formula & space group & system & experiment & method & VBM depth below vacuum [eV] \\
\hline
(001) OZn surface & Pnma & 5.2 Å thick film & OZn (P63mc): ionisation energy 7.47 eV (valence band maximum relative to vacuum) & HSE06 & 6.22 \\
(11$\bar{2}$0) Li$_{2}$Na$_{2}$P$_{2}$Sr surface & R$\bar{3}$m & 11.1 Å thick film & - & HSE12s & 3.85 \\